DFT results

Calculations on Ta₂SnVS₈ [Pmm2] with HSE06+D3(BJ) yield a D(E) averaged from about 0.4 eV below to about 0.4 eV above EF of 0.192 states/eV per atom, a spin polarization P close to the Fermi level of -40.16 % and a largest single-site spin moment (m_max) of 1.555 Bohr magnetons.
With DFT-LDA, we obtain for W₂NbCN₂ [Imm2] a D(E) averaged from about 0.4 eV below to about 0.4 eV above EF of 0.357 states/eV per atom.
Calculations on Al₂Pt [I4/mcm] with r²SCAN yield a D(E) averaged from about 0.4 eV below to about 0.4 eV above EF of 0.365 states/eV per atom, a direction-averaged Drude plasma frequency of 7.193 eV, a bare in-plane plasma frequency ωp,ab of 7.747 eV, a ħω_p,c of 5.932 eV, a product of resistivity and electron mean free path, averaged over directions of 9.285 10⁻¹⁶ Ω m² and a resistivity–mean free path product in the basal plane of 8.231 10⁻¹⁶ Ω m².
Calculations on Li₃MgSc₄Pt₄ [P-1] with r²SCAN yield a D(E) averaged from about 0.4 eV below to about 0.4 eV above EF of 0.577 states/eV per atom, a maximum phonon frequency at Γ (simulation cell) of 491.8 1/cm and an energy relative to the composition-weighted average of MgScPt and LiScPt in their Cmcm forms of 2.607 meV/atom.
Calculations on nine-layer rhombohedral barium ruthenate (+5.4% shear strain between [1-100] and [11-20]) with GGA-PBEsol yield a D(E) averaged from about 0.4 eV below to about 0.4 eV above EF of 0.586 states/eV per atom, a strain energy Es of 6.506 meV/atom and a shear stress component of 2.830 GPa.
With GGA-PBEsol, we obtain for Ru₂NiGa₃ [P4/mmm] a D(E) averaged from about 0.4 eV below to about 0.4 eV above EF of 0.602 states/eV per atom and a maximum phonon frequency at Γ (simulation cell) of 256.0 1/cm.
Calculations on Sc6SiGe2Se3 [C2/m] with HSEsol yield a D(E) averaged from about 0.4 eV below to about 0.4 eV above EF of 0.162 states/eV per atom and an energy relative to the composition-weighted average of Sc₂GeSe and Sc₂SiSe in their R-3m forms of 0.066 meV/atom.
With r²SCAN, we obtain for TiTa₂V₃N₆ [P3m1] a D(E) averaged from about 0.4 eV below to about 0.4 eV above EF of 0.323 states/eV per atom.
With r²SCAN, we obtain for BeCdSn₂Sb₃As [Cm] a D(E) averaged from about 0.4 eV below to about 0.4 eV above EF of 0.084 states/eV per atom, a maximum phonon frequency at Γ (simulation cell) of 473.8 1/cm and an energy relative to the composition-weighted average of BeCdSn₂As₄ and BeCdSn₂Sb₄ in their I-42m forms of 10.95 meV/atom.
With HSEsol, we obtain for Zr₆ScGa₂N₃ [C2/m] a D(E) averaged from about 0.4 eV below to about 0.4 eV above EF of 0.582 states/eV per atom.
With SCAN, we obtain for V5Zn [Cmmm] a D(E) averaged from about 0.4 eV below to about 0.4 eV above EF of 1.058 states/eV per atom.
With r²SCAN, we obtain for ordered Ba₀.₅Ca₀.₅N₂ [C2] a D(E) averaged from about 0.4 eV below to about 0.4 eV above EF of 0.469 states/eV per atom and a maximum phonon frequency at Γ (simulation cell) of 1609 1/cm.
Calculations on hcp Au [P63/mmc] with HSE yield a D(E) averaged from about 0.4 eV below to about 0.4 eV above EF of 0.242 states/eV per atom.
With optPBE-vdW, we obtain for LaYPd₂ [Pm] a D(E) averaged from about 0.4 eV below to about 0.4 eV above EF of 0.722 states/eV per atom.
Calculations on Ag₂FeVS₄ [Amm2] with GGA-PBEsol (remark: not the ground state) yield a D(E) averaged from about 0.4 eV below to about 0.4 eV above EF of 0.678 states/eV per atom, a spin polarization P close to the Fermi level of 23.76 %, a maximum phonon frequency at Γ (simulation cell) of 409.2 1/cm and a largest single-site spin moment (m_max) of 2.826 Bohr magnetons.
With DFT-LDA, we obtain for TiCu [Pmmm] (on the lattice of TiIr) a D(E) averaged from about 0.4 eV below to about 0.4 eV above EF of 1.475 states/eV per atom and a largest single-site spin moment (m_max) of 0.001 Bohr magnetons.
With AM05, we obtain for YLuRu4Ge2Si2 [Amm2] a D(E) averaged from about 0.4 eV below to about 0.4 eV above EF of 0.526 states/eV per atom and an energy relative to the composition-weighted average of YRu₂GeSi and LuRu₂GeSi in their I4mm forms of 0.853 meV/atom.
Calculations on Nb₂Mo [P4/mmm] with r²SCAN+SOC yield a D(E) averaged from about 0.4 eV below to about 0.4 eV above EF of 0.936 states/eV per atom.
With GGA-PBEsol, we obtain for ZrW₅N₆ [P-3m1] a D(E) averaged from about 0.4 eV below to about 0.4 eV above EF of 0.580 states/eV per atom.
With HISS+SOC, we obtain for ordered Ba₀.₅Ca₀.₅NiSi [P4mm] a D(E) averaged from about 0.4 eV below to about 0.4 eV above EF of 0.491 states/eV per atom.
Calculations on Ti₂SiC [P4/mmm] with SCAN yield a D(E) averaged from about 0.4 eV below to about 0.4 eV above EF of 0.211 states/eV per atom.
Calculations on TmZn₂ [Imma] with r²SCAN yield a D(E) averaged from about 0.4 eV below to about 0.4 eV above EF of 1.073 states/eV per atom, a spin polarization P close to the Fermi level of -50.10 % and a largest single-site spin moment (m_max) of 1.626 Bohr magnetons.
Calculations on ordered Hf₀.₅Zr₀.₅CrMo [Imm2] with GGA-PBEsol yield a D(E) averaged from about 0.4 eV below to about 0.4 eV above EF of 0.721 states/eV per atom, a Voigt–Reuss–Hill shear modulus of 64.55 GPa, a Young's modulus (Voigt–Reuss–Hill average) of 175.0 GPa, a maximum phonon frequency at Γ (simulation cell) of 351.2 1/cm, an energy relative to the composition-weighted average of HfZrCr₄ and HfZrMo₄ in their F-43m forms of 20.54 meV/atom and a Poisson's ratio from the Hill-averaged bulk and shear moduli of 0.355.
With PBEsol+SOC, we obtain for Ni₈B₃C [P422] a D(E) averaged from about 0.4 eV below to about 0.4 eV above EF of 0.611 states/eV per atom.
Calculations on Ti₃AlCo₄ [Im-3m] with MS2 yield a D(E) averaged from about 0.4 eV below to about 0.4 eV above EF of 0.469 states/eV per atom, a spin polarization P close to the Fermi level of 76.35 % and a largest single-site spin moment (m_max) of 1.112 Bohr magnetons.
With mBEEF, we obtain for ordered Mg₀.₇₅Cd₀.₂₅Ge₂ [R-3m] a D(E) averaged from about 0.4 eV below to about 0.4 eV above EF of 0.228 states/eV per atom.
With r²SCAN, we obtain for TiAlN2 [P4/mmm] a D(E) averaged from about 0.4 eV below to about 0.4 eV above EF of 0.267 states/eV per atom, a Voigt–Reuss–Hill shear modulus of 197.4 GPa, a Young's modulus (Voigt–Reuss–Hill average) of 479.2 GPa, a maximum phonon frequency at Γ (simulation cell) of 653.5 1/cm, an energy relative to the composition-weighted average of AlN and TiN in their Fm-3m forms of 186.4 meV/atom and a Poisson's ratio from the Hill-averaged bulk and shear moduli of 0.214. Experimentally, Ti0.5Al0.5N (alloy) has a Young's modulus of 450 GPa (film, approximate, sputtered coating, residual stress -1.5 GPa).
Calculations on Mg₂CoCu₃ [R-3m] with r²SCAN+rVV10 yield a D(E) averaged from about 0.4 eV below to about 0.4 eV above EF of 0.842 states/eV per atom.
Calculations on NaTe [P6₃/mmc] with r²SCAN+D4 yield a D(E) averaged from about 0.4 eV below to about 0.4 eV above EF of 0.413 states/eV per atom.
With GGA-PBEsol, we obtain for Pd₄CuAuSn₄ [C2/m] a D(E) averaged from about 0.4 eV below to about 0.4 eV above EF of 0.299 states/eV per atom, a Voigt–Reuss–Hill shear modulus of 30.15 GPa, a Young's modulus (Voigt–Reuss–Hill average) of 83.37 GPa, a maximum phonon frequency at Γ (simulation cell) of 186.9 1/cm, an energy relative to the composition-weighted average of Pd₂AuSn₂ and Pd₂CuSn₂ in their P-3m1 forms of 3.310 meV/atom and a Poisson's ratio from the Hill-averaged bulk and shear moduli of 0.383.
With HSE, we obtain for NiPTe [P3m1] a D(E) averaged from about 0.4 eV below to about 0.4 eV above EF of 0.325 states/eV per atom.
With SCAN, we obtain for Ag2ZnGeTe4 [I-42m] a D(E) averaged from about 0.4 eV below to about 0.4 eV above EF of 0.170 states/eV per atom.